DFT results

Formula & Symmetry & System & Functional & Remark & Result \\
\hline
ordered Cd0.5Zn0.5S & R3m & -1.5% (10-10) biaxial strain, out-of-plane dimension fixed & PET-OMat-S (machine-learned potential) & - & energy relative to the unstrained cell 4.727 meV/atom; mean in-plane stress, positive in tension -2.250 GPa \\
ordered CdS0.5Se0.5 & P-4m2 & (001) in-plane biaxial strain of -1.5% & r²SCAN & - & energy relative to the unstrained cell 1.756 meV/atom; mean in-plane stress, positive in tension -0.711 GPa \\
ordered Sn0.1Si0.4Ge0.5 & R3m & ε_[0001] = -0.8%, uniaxial & GFN1-xTB (tight binding) & - & energy relative to the unstrained cell 0.527 meV/atom; uniaxial stress, positive in tension -0.899 GPa \\
rutile VO2 & P42/mnm & -1.2% biaxial strain in the (001) plane & MACE-MPA-0 (machine-learned potential) & doubtful: it relaxed to a cell whose proportions differ from the given one's by over 8% & energy relative to the unstrained cell 2.664 meV/atom; mean in-plane stress, positive in tension -3.541 GPa \\
zirconium tungsten carbide ZrWC2 & P-6m2 & ε_[1-100] = -1.2%, uniaxial & SevenNet-0 (machine-learned potential) & - & energy relative to the unstrained cell 1.255 meV/atom; uniaxial stress, positive in tension -2.813 GPa \\
TlGaPAs & P3m1 & ε_[0001] = +2%, uniaxial & PBEsol & - & energy relative to the unstrained cell 3.398 meV/atom; uniaxial stress, positive in tension 2.253 GPa \\
ordered Hg0.5Zn0.5O & Cmmm & ε_[100] = +3.6%, uniaxial & r²SCAN & - & energy relative to the unstrained cell 3.587 meV/atom; uniaxial stress, positive in tension 2.321 GPa \\
nevskite (BiSe) & P-3m1 & +1.6% biaxial strain in the (0001) plane, other dimensions held & PET-MAD-S 1.6+D3(BJ) (machine-learned potential) & - & energy relative to the unstrained cell 4.338 meV/atom; mean in-plane stress, positive in tension 1.411 GPa \\